Simulation summary

Formula & Space group & Method & Result \\
\hline
CePu2O6 & P-3m1 & r2SCAN+U & mean atoms-in-molecules (AIM) charge on Ce 2.42 e; mean atoms-in-molecules (AIM) charge on Pu 2.52 e; mean atoms-in-molecules (AIM) charge on O -1.24 e \\
tetragonal Ga$_2$MgSiAs$_4$ & I$\bar{4}$2m & DFT (r2SCAN) & mean atoms-in-molecules (AIM) charge on Mg 1.59 e; mean atoms-in-molecules (AIM) charge on Ga 0.76 e; mean atoms-in-molecules (AIM) charge on Si 1.39 e; mean atoms-in-molecules (AIM) charge on As -1.13 e \\